Simulation summary

We ran BEEF-vdW on rescaled rev-vdW-DF2 geometries on P in place of one Ti atom 1.3 Å below the Si-terminated C49-TiSi2(021) surface (axes a < c < b, P relaxes off the site) (remark: the same calculation in rev-vdW-DF2 missed its lab check on pure metals; the real surface would probably be partly covered by its own adatoms; metastable, as the impurity lies lower away from the site) and found that its ΔE for host + PH3(g) → host with P in place of one Ti + 3/2 H2(g) + Ti(s) is 2.26 eV.
We ran r2SCAN+rVV10 on bis(ethylcyclopentadienyl)ruthenium adsorbed on a full inhibitor layer of acetic acid (bound by AcOH → C2H3O2* + ½ H2; 6.7 per nm²) on Cu(111) (clean surface) (1.48 nm² supercell) and found that its minimum interatomic distance between C of the adsorbed molecule and H of the inhibitor layer is 2.47 Å, its h(Ru) of the precursor above the uppermost heavy atom of the unperturbed layer is 3.2 Å and its net charge of the adsorbed molecule by Bader charge analysis is 0.02 e.
We ran RPBE on the Σ3 (110) twist grain boundary in fcc Al (remark: not checked against measurements; the cut leaves faces that lie above the crystal's plain ones) and found that its work of separation of the interface is 1.45 J/m2.
We ran RPBE on r2SCAN geometries on Ta_Ti at the (0001) I2 stacking fault in titanium (space group P6_3/mmc) (remark: not checked against measurements) and found that its ΔE_seg (site adjacent to the fault plane, nearest position, negative = segregation favored) is -0.162 eV.
When As replacing Si at the coincidence interface between Si-terminated CoSi2(111) and Si-terminated 3C-SiC(111) (1.10 nm² of interface per solute atom, surface cell ratio 9:13, relative rotation 13.9°, residual SiC strain 1.5% / 1.5%) is calculated with r²SCAN (remark: this method missed its lab check; an idealized interface, with no sites tried inside the SiC), the Rice-Wang strengthening energy per solute atom (positive = strengthening, negative = embrittling), solute remaining on the CoSi2 surface is -0.79 eV and the shift in the work of separation per unit interface area due to segregation, for cleavage leaving the solute on CoSi2 is -0.11 J/m2.
We ran transition-state theory on optB88-vdW//r2SCAN+rVV10 (no better than guessing on published processes) on the initial uptake of bis(ethylcyclopentadienyl)ruthenium with no inhibitor on bare Mo(110) vs. methylated amorphous SiO2 standing in for SiOCH, σ(Si-CH3) = 2.8 nm⁻², σ(OH) = 1.4 nm⁻² (precursor partial pressure 10 Pa) (remark: r2SCAN+rVV10 missed its lab check on sticking probabilities; first steps on ideal surfaces, not a film's selectivity; one patch of a glass that a learned potential made; the limits are for a further step that takes 1 s or no time; the slab may have a lower form; this approach missed its lab check on selectivity; uptake on Mo(110) may be too high; uptake on SiOCH may be too high) and found that its lower estimate of log10 of the relative uptake rate, Mo(110) vs. SiOCH, at T = 150 °C is 14.4 and its upper limit of the common logarithm of the uptake rate on Mo(110) divided by that on SiOCH, 150 °C is 18.1.
We ran CCSD(T)//ωB97X-D3(BJ) on the gas-phase dipolar dissociation e⁻ + Ga(OH2) → H2O⁺ + Ga⁻ + e⁻ (remark: not checked against measurements; an atom's spin-orbit lowering may be too small) and found that its minimum energy thermochemically required for the reaction at 0 K is 12.45 eV.
We ran rev-vdW-DF2 on adsorbed SiClF on the Mo–Si-terminated t-MoSi2(110) surface (t = tetragonal) (remark: this method missed its lab check) and found that its formation energy relative to HF(g), SiH4(g), HCl(g) and H2(g) is -2.88 eV.